Calculated properties

Ca2Os2Si2C (C2/m) / HSE06 / DOS within ~0.4 eV of EF: 0.273 states/eV per atom / VRH shear modulus G: 69.67 GPa / modulus of elasticity (Hill average): 171.9 GPa / highest zone-center phonon frequency of the computed cell: 916.3 cm^-1 / Hill-averaged Poisson ratio: 0.234 / polycrystalline longitudinal sound velocity: 5.256 km s⁻¹
Ag2CuAl9 (P-3m1) / LDA (remark: doubtful) / DOS within ~0.4 eV of EF: 0.315 states/eV per atom
CrCuSe4 (P2/m) / PBEsol / DOS within ~0.4 eV of EF: 0.380 states/eV per atom / VRH shear modulus G: 27.51 GPa / modulus of elasticity (Hill average): 68.78 GPa / highest zone-center phonon frequency of the computed cell: 277.2 cm^-1 / largest local spin magnetic moment μ_spin: 2.518 μB / Hill-averaged Poisson ratio: 0.250
Ti2Si2O7 (C2/m) / PBEsol / DOS within ~0.4 eV of EF: 0.464 states/eV per atom / spin polarisation in the vicinity of the Fermi level: 58.18 % / largest local spin magnetic moment μ_spin: 0.677 μB
Y6Ge3Se2S (C2/m), +1.5% biaxial strain in the (001) plane / vdW-DF-cx / DOS within ~0.4 eV of EF: 0.266 states/eV per atom
Ta4Pt (C2/m) / r2SCAN / DOS within ~0.4 eV of EF: 0.803 states/eV per atom / highest zone-center phonon frequency of the computed cell: 188.5 cm^-1
V4SiS8 (F-43m) / rMS-RPBEl / DOS within ~0.4 eV of EF: 0.275 states/eV per atom / spin polarisation in the vicinity of the Fermi level: -66.09 % / largest local spin magnetic moment μ_spin: 1.010 μB
Sc3Ni6ZnIn2 (Immm) / r2SCAN (remark: doubtful: the average over energy may be far from the value at the Fermi level itself, and can even change the other way) / DOS within ~0.4 eV of EF: 0.650 states/eV per atom